## Si(001)-(2×1) with all other surface sites capped by H, reaction BH2* + H* → BH* + H2(g) (elimination from an adsorbed fragment; the group's H leaves with the other site's H) at the two atoms of one dimer (Si-BH2 and Si-H), 2.36 nm² cell
rev-vdW-DF2//r²SCAN+rVV10 results
remark: not checked against measurements; the path's product lies well above the lowest
overall reaction energy, products separated: 1.99 eV
reaction energy to the adsorbed products, before desorption: 1.94 eV
ΔE_des of the gaseous product: 0.05 eV

## amorphous HfO2 with 6.7 OH per nm², reaction [C2F3O2]* + HfCp(NMe2)3 → NMe2* + [C2F3O2]Hf(C5H5)(NMe2)2* (HfCp(NMe2)3 = (cyclopentadienyl)tris(dimethylamido)hafnium) at a full inhibitor layer of CF3COOH (bound by CF3COOH + OH* → C2O2F3* + H2O; 4.2 per nm²), 1.19 nm² cell
HSE06-D3(BJ)//r²SCAN+rVV10 results
remark: not checked against measurements; one patch of a glass that a learned potential made
reaction energy to the adsorbed products, relative to the separated reactants: -0.06 eV

## *CCHCHO + *O → *CCHCO + *OH on Co(0001)
RPBE//rev-vdW-DF2 results
remark: not checked against measurements
ΔrE for separately adsorbed species: 0.47 eV

## Ge-terminated Si(001)-(2×1), clean apart from the reaction site, with Ge as the top atomic layer, reaction SiH2Cl* → SiH2* + Cl* (decomposition of an adsorbed fragment; the group's Cl moves to a surface Ge atom that is three or more bonds from its site, and its Si atom bonds to a surface Ge atom that is two bonds from its site) at the two atoms of one dimer (Ge-SiH2Cl and Ge-Cl), 2.36 nm² cell
HSE06-D3(BJ)//r²SCAN+rVV10 results
remark: not checked against measurements; a state with two lone dangling bonds may have a lower, spin-polarized form
reaction energy: 0.38 eV

## bare (110) face of molybdenum, reaction PhPO3H2 → C6H6O3P* + H* (by C-H scission; PhPO3H2 = phenylphosphonic acid), 1.12 nm² cell
RPBE//r²SCAN+rVV10 results
remark: not checked against measurements
reaction energy to the adsorbed products, relative to the separated reactants: -1.51 eV

## reaction Al(C2H5)2(Cp)* → Al(C2H5)2* + (Cp)* on Al-terminated Al3Ti(110)
r²SCAN+rVV10//rev-vdW-DF2 results
remark: this method puts whole depositions too far uphill
ΔrE for separately adsorbed species: -0.45 eV

## surface decomposition of SiFI* to SiF* + I* on the Si termination of TiSi2(111) in the C54 phase
optB88-vdW//rev-vdW-DF2 results
remark: not checked against measurements
ΔrE for separately adsorbed species: 0.04 eV

## CH3CH(C)NCHCNCCH2* → CH3CH(C)NCHCNCCH* + H* on Ni(111)
r²SCAN+rVV10//rev-vdW-DF2 results
remark: not checked against measurements
ΔrE for separately adsorbed species: -0.10 eV

## bare Ru(0001), reaction Hf(NMe2)4 → C8H23HfN4* + H* (by C-H scission; Hf(NMe2)4 = tetrakis(dimethylamido)hafnium) at a full inhibitor layer of acetic acid (bound by AcOH → C2H3O2* + ½ H2; 7.6 per nm²), 1.57 nm² cell
optB88-vdW//r²SCAN+rVV10 results
remark: not checked against measurements; a product has no bond to the surface, and might desorb; the inhibitors move aside, over an unknown barrier
reaction energy to the adsorbed products, relative to the separated reactants: 0.91 eV

## α-cristobalite SiO2(101) with a surface fluorine density of 4.9 nm⁻², etch step (*O)3SiF + ClF3(g) → (*O)2SiF2 + *OClF2 (ClF3 breaking the Si-O back bond), 1.63 nm² cell
rev-vdW-DF2//r²SCAN+rVV10 results
remark: not checked against measurements; other bonds change too
energy change on forming the product from the separated reactants: 0.42 eV

## clean GaAs(001)-c(4×4)α, reaction In(CH3)3(g) → In(CH3)2* + CH3* (dissociative adsorption; In(CH3)2 goes to the As atom and CH3 to the Ga atom) at the two atoms of one dimer (bare Ga and bare As), the dimer is the middle one of its block, 1.28 nm² cell
rev-vdW-DF2//r²SCAN+rVV10 results
remark: not checked against measurements
E(product) − E(separated reactants): -1.58 eV

## Co(CH2CHCH2)(CO)2(ads) → Co(CO)2(ads) + CH2CHCH2(ads) on mixed-terminated (Co/Si) CoSi(100)
RPBE//rev-vdW-DF2 results
remark: this method puts whole depositions too far uphill
ΔrE for separately adsorbed species: -0.54 eV